Sc2Al in P6_3/mmc, no. 194 by DFT-HSE06 → spin contribution to the Sc magnetic moment 0.28 μB
ScNi2 in Fd-3m by revPBE+D3 → spin contribution to the Sc magnetic moment 0.00 μB, spin contribution to the Ni magnetic moment 0.00 μB
Sc2Co in I4/mcm, no. 140 by r2SCAN+D3 → spin contribution to the Sc magnetic moment 0.00 μB, spin contribution to the Co magnetic moment 0.77 μB